DFT results

rock-salt PTm
functional: r2SCAN meta-GGA
ρ(300 K) for 8 nm × 8 nm wire (r2SCAN, SOC-corrected where applicable): 104.3 micro-ohm cm
r2SCAN Drude scattering time τ of electrons at 300 K, including any SOC correction: 42.2 fs
r2SCAN Ziman electron-phonon resistivity at 77 K, SOC-corrected where applicable: 2.18 micro-ohm cm
ω_p (r2SCAN + SOC correction, if any): 2.03 eV
r2SCAN phonon-limited temperature coefficient of resistivity α at 300 K with any correction for spin-orbit coupling: 0.407 % per K
maximum-to-minimum directional resistivity ratio from r2SCAN with any spin-orbit coupling correction: 1.00

bcc Fe (100)
functional: r2SCAN meta-GGA
work function: 3.73 eV
lab value: work function = 4.68 eV (bcc, single crystal, (100) face)

Ca2Si5N8 (Cc)
functional: r2SCAN meta-GGA
volume: 12.0 Å3/atom

CsCl-type HfRu
functional: phonons alone in r2SCAN, at 300 K
electron MFP at 300 K from r²SCAN: 51.6 nm

NaCl-type HgTe
functional: r2SCAN+rVV10, from the optical spectrum
Drude plasma energy ħω_p: 6.38 eV

Cu₂HgSeSnTe₃ (Cm)
functional: r2SCAN meta-GGA
incompressibility: 51 GPa

AlNi₃Sc₃ (Cmcm)
functional: r2SCAN meta-GGA
incompressibility: 112 GPa

Al₂S₃ (R-3c)
functional: r2SCAN+rVV10
magnetic moment per atom: 0.00 Bohr magnetons per atom

La3Ni2Si3 (Cmcm)
functional: r2SCAN meta-GGA
mass per unit volume: 6.07 g/cm^3
ΔE vs. competing phases: 53 meV atom⁻¹
atomization energy per atom: 5.11 eV atom⁻¹
electronic density of states at the Fermi level N(E_F): 0.50 per eV per atom

Ga₂Te₃ (Cc)
functional: PBEsol-1/2
PBEsol-1/2 lowest direct band gap minus fundamental band gap: 0.07 eV

YGaS3 (Cmc21)
functional: r2SCAN+rVV10
mass per unit volume: 3.51 g/cm^3
atomization energy per atom: 4.90 eV atom⁻¹

Ag₂BaGeS₄ (I-42m)
functional: r2SCAN+rVV10
wavenumber of the strongest IR band: 395 cm-1
band strength A of the most intense infrared absorption: 648 km/mol per formula unit
volume-normalised total infrared band strength: 11.06 km/mol per Å³
IR intensity ratio I_max/ΣI: 32 %
highest Γ-point phonon frequency without LO–TO splitting: 395 cm-1

InSb3Se6 (P21/m)
functional: AMSET (on HSE06's bands)
μ_e in the photodiode: 122.7 cm² V⁻¹ s⁻¹
mobility μ_p of holes in the photodiode material: 39.2 cm² V⁻¹ s⁻¹

O₄TmV (I4₁/amd)
functional: r2SCAN meta-GGA
mass per unit volume: 6.15 g/cm^3
ΔE vs. competing phases: -151 meV atom⁻¹

kyanite (Al2SiO5) (P-1)
functional: r2SCAN meta-GGA
mass per unit volume: 3.67 g/cm^3
ΔE vs. competing phases: -6 meV atom⁻¹
atomization energy per atom: 6.46 eV atom⁻¹
lab value: density = 3.63 g/cm³ (kyanite, mineral specific gravity)

Fe₅Ir (Cmmm)
functional: G₀W₀@PBEsol
electron lifetime at 2 eV (G0W0 on PBEsol): 3.8 fs
electron IMFP at 2 eV from PBEsol-based G0W0: 1.2 nm
electron IMFP at 5 eV from PBEsol-based G0W0: 1.1 nm
τ_h at 2 eV (G₀W₀, PBEsol starting point): 3.3 fs
inelastic mean free path λ_h for holes at 2 eV from one-shot GW with a PBEsol starting point: 0.8 nm
majority/minority spin ratio of the hot-electron mean free path at 2 eV from one-shot GW on top of PBEsol: 12.5